| Compound | Space group | System | Method | Remark | Substitutional energy [eV] |
|---|---|---|---|---|---|
| PdZnF6 | R-3 | gallium incorporated on the zinc sublattice (Ga(Zn)), sublattice concentration 1/4 | DFT-r2SCAN | - | -1.41 |
| Cu3AsS4 | I-42m | Ni substituting for Cu (site 1 of 2), 1 in 15 | r2SCAN+rVV10 | - | 0.27 |
| NaPbIrH6 | F-43m | platinum incorporated on the iridium sublattice (Pt(Ir)), sublattice concentration 1/4 | DFT-r2SCAN | - | 1.48 |
| HfTi6SiC4 | P-6m2 | zirconium incorporated on the titanium sublattice (Zr(Ti)) (site 2 of 3), sublattice concentration 1/24 | SCAN+rVV10 | doubtful: it includes the strain energy of another functional's geometry | 0.26 |
| In2GaAlAs4 | Pm | tellurium incorporated on the arsenic sublattice (Te(As)) (next to 1 Ga and 3 In), sublattice concentration 1/16 | DFT-r2SCAN | - | 0.90 |
| YAlO3 | Pnma | cobalt incorporated on the aluminum sublattice (Co(Al)), sublattice concentration 1/8 | DFT-r2SCAN | doubtful: two programs disagree under PBEsol | 5.88 |
| Ti3Ir2In3 | P-62m | niobium incorporated on the titanium sublattice (Nb(Ti)), sublattice concentration 1/9 | DFT-r2SCAN | - | 0.89 |
| SbTeI | C2/m | bromine incorporated on the tellurium sublattice (Br(Te)), sublattice concentration 1/12 | r2SCAN+D4 | doubtful: it includes the strain energy of another functional's geometry | 0.04 |
| Nb2AgF12 | - | oxygen incorporated on the fluorine sublattice (O(F)) (site 3 of 6) in a sheet, sublattice concentration 1/24 | DFT-PBEsol | - | 2.71 |
| La3Pt2In3 | P-62m | gadolinium incorporated on the lanthanum sublattice (Gd(La)), sublattice concentration 1/9 | DFT-PBEsol | - | -0.10 |
| Ca2BiS | R-3m | phosphorus incorporated on the sulfur sublattice (P(S)), sublattice concentration 1/7 | DFT-PBEsol | - | 1.52 |
| HfZrMoZn | P4mm | titanium incorporated on the zirconium sublattice (Ti(Zr)), sublattice concentration 1/8 | DFT-r2SCAN | - | 0.07 |
| Ti5Ge3 | P63/mcm | Cd substituting for Ge, 1 in 12 | DFT-HSE06 | - | 2.92 |
| V5B6 | Cmmm | manganese incorporated on the vanadium sublattice (Mn(V)) (site 2 of 3), sublattice concentration 1/20 | SevenNet-0 (machine-learned potential) | - | 0.75 |
| ZrTa3C4 | Pmmm | hafnium incorporated on the zirconium sublattice (Hf(Zr)), sublattice concentration 1/4 | optB88-vdW | doubtful: it includes the strain energy of another functional's geometry | -0.18 |
| WPd3Cu2 | P4/mmm | Cr substituting for W, 1 in 4 | DFT-r2SCAN | - | 0.04 |